First-principles data

| Compound | Space group | Theory | Remark | Mixing energy relative to SnMoSe4 and SnMoS4 in the P21/m structure [meV/atom] |
|---|---|---|---|---|
| SnMoSe2S2 | Pm | r2SCAN+rVV10 | doubtful: it includes the strain energy of another functional's geometry | 4.082 |